[PET-OMAD-S (machine-learned potential)] trigonal Nb5WC3N3 in P3m1, #156 (remark: without LO-TO splitting): ω_max(Γ) = 703 cm-1
[PBEsol] hexagonal lithium nitride Li3N in P6/mmm, #191, +1.2% biaxial strain parallel to (0001) (remark: without LO-TO splitting): ω_max(Γ) = 693 cm-1
[SevenNet-0 (machine-learned potential)] Ir2Ta in Pnma (remark: without LO-TO splitting): ω_max(Γ) = 134 cm-1
[PET-OMat-S (machine-learned potential)] tetragonal iron gallium silicide Fe5GaSi2 in I4/mmm, #139 (remark: without LO-TO splitting): ω_max(Γ) = 358 cm-1